We ran PET-OMat-S (machine-learned potential) on RhWV2 in P4/mmm and found that its C44 is 74.10 GPa, its Poisson's ratio (Hill) is 0.353, its longitudinal sound velocity vl (polycrystalline) is 5.281 km s⁻¹, its S-wave velocity of the polycrystalline material is 2.518 km s⁻¹ and its Debye temperature ΘD from the average sound velocity is 347.4 K.
We ran PBEsol on Bi2BaS6 in P-31m and found that its C44 is 11.45 GPa, its ω_max(Γ) of the simulation cell is 289.7 1/cm, its Poisson's ratio (Hill) is 0.404, its longitudinal sound velocity vl (polycrystalline) is 3.047 km s⁻¹, its S-wave velocity of the polycrystalline material is 1.222 km s⁻¹ and its Debye temperature ΘD from the average sound velocity is 133.8 K.
When Hg3BeSeTe3 in R3m is calculated with PET-OMat-S (machine-learned potential), the C44 is 13.84 GPa, the Poisson's ratio (Hill) is 0.333, the longitudinal sound velocity vl (polycrystalline) is 2.886 km s⁻¹, the S-wave velocity of the polycrystalline material is 1.444 km s⁻¹ and the Debye temperature ΘD from the average sound velocity is 152.4 K.
Experimentally, HfO2 (phase not stated) has a Poisson's ratio of 0.25 (bulk value). We ran PBEsol on t-HfO2 and found that its C44 is 30.17 GPa and its Poisson's ratio (Hill) is 0.333.